DFT results

formula & space group & case & theory & result \\
\hline
rhombohedral InGaSSe & R3m & As_Se defect, 1 in 7 & PBE+D3(BJ) & unit cell dimension a 3.842 Å; c-axis length 23.51 Å; average distance from the impurity site to the 3 nearest atoms 2.443 Å; ΔV_atom/V_atom -0.829 % \\
antifluorite Li2Se & - & (111) face, 3.4 Å film & PBEsol & avg. NN distance rNN 2.538 Å; distance between the top and bottom atomic planes of the slab 1.464 Å; smallest interatomic separation 2.538 Å \\